According to r²SCAN, LiYMgMoN4 (Pc) has a hydrostatic piezoelectric coefficient of 44.3 pC/N, a largest piezoelectric shear coefficient of 240.1 pC/N and a largest coupling of a shear thickness vibration of 66.3 %. At the r2SCAN+rVV10 level, rutile-type ZrO2 shows a density of 5.33 g/cm³, an energy above competing phases of 74 meV/atom and a cohesive energy of 7.62 eV/atom. Experimentally, ZrO2 (monoclinic, P21/c) has a cohesive energy of 7.63 eV per atom (atomization enthalpy at 298 K, thermochemical cycle). Experimentally, ZrO2 (phase not stated) has a density of 5850 kg/m³. At the r²SCAN level, RuOs3Si4 (R3) shows a formation energy of -0.46 eV per atom. According to r2SCAN+U with the gap of HSE06, with independent particles, Ni3PdPt2O9 (P-3) has a film's extinction coefficient k at 248 nm of 1.44 and a film's refractive index n at 248 nm of 2.83. At the r²SCAN level, K2ZnGeSe4 (I-42m) shows a volume of 26.4 Å³ per atom. At the r2SCAN, for the best-conducting or the mean polarisation level, covellite CuS (P63/mmc) shows an energy of the lowest plasmon for the best-conducting or the mean polarisation of 1.76 eV. At the r²SCAN level, the (100) surface of CsVW2N6 (I41/a) shows an ionization potential of 5.73 eV. According to r²SCAN, ZrW2N4 (Pbcn) has a mean linear thermal expansion at 300 K in the full quasi-harmonic approximation by r2SCAN of 4.0 10⁻⁶/K, a share of the positive part of the expansion at 300 K that modes with a negative Grüneisen parameter cancel, by r2SCAN of 0.00 % and a ratio of the lattice thermal conductivity to the linear expansion at 300 K in r2SCAN of 6.37 MW/m. At the r²SCAN level, CaFe2As2 (I4/mmm) shows a density of 5.39 g/cm³, an energy above competing phases of 7 meV/atom, a cohesive energy of 4.01 eV/atom and a states at Fermi level of 0.11 per eV per atom. At the r2SCAN+rVV10 level, TlScSe2 (R-3m) shows a volume of 25.7 Å³ per atom. According to r²SCAN, ZrRuSi (P-62m) has a formation energy of -0.99 eV per atom. According to r²SCAN, ScOs2Ga (Fm-3m) has a formation energy of -0.11 eV per atom. At the GGA-PBEsol level, CaY3Te4 (Pm-3m) shows a formation energy of -1.44 eV per atom. According to r2SCANh, AcAuO2 (R-3m) has a calculated least direct gap of 3.43 eV, a calculated band gap with spin-orbit coupling of 3.11 eV, a density of 8.98 g/cm³ and an energy above competing phases of 47 meV/atom. According to r²SCAN, PtZn4(021) (Cm) has a surface energy of 1.11 J/m². According to HSE, BaGeAs8O12F6 (P2/m) has an electronic permittivity of 2.73, a lowest optical vibration at Γ of -42 cm⁻¹ and a highest vibration at Γ, with the longitudinal shift of 819 cm⁻¹. According to r²SCAN, CaB2C4 (Ama2) has a shear modulus of 95.5 GPa and a Young's modulus of 235 GPa. At the r²SCAN level, NiPtS2(352) (P42/m) (no spin) shows a surface energy of 1.01 J/m². According to r²SCAN, ScAsSe (P4/nmm) has a density of 5.62 g/cm³, an energy above competing phases of 64 meV/atom, a cohesive energy of 4.53 eV/atom and a states at Fermi level of 0.14 per eV per atom. At the r2SCAN, quasi-harmonic to first order level, beta-MnB shows a mean linear thermal expansion at 300 K by r2SCAN of 7.0 10⁻⁶/K, a mean linear thermal expansion from 300 to 1000 K by r2SCAN of 9.0 10⁻⁶/K, a mean Grüneisen parameter at 300 K by r2SCAN of 1.51 and a thermal pressure coefficient at 300 K by r2SCAN of 5.28 MPa/K. According to a symmetry test for piezoelectricity, LiVO3 (C2/c) has a largest harvesting figure e31,f²/ε of 0.0 GPa, a hydrostatic piezoelectric coefficient of 0.0 pC/N, a largest piezoelectric shear coefficient of 0.0 pC/N and a largest coupling of a shear thickness vibration of 0.0 %. At the r²SCAN level, zavaritskite (BiOF) shows a density of 9.30 g/cm³, an energy above competing phases of -24 meV/atom and a cohesive energy of 3.92 eV/atom. Experiment gives it a density of 9.1 g/cm³ (E0_1 type). According to HSE, Rb2Sn2S3 (I213) has a calculated band gap of 1.61 eV. At the HSE06+D3 level, WMoSe2S2 (Pmma) shows a formation energy of -0.82 eV per atom.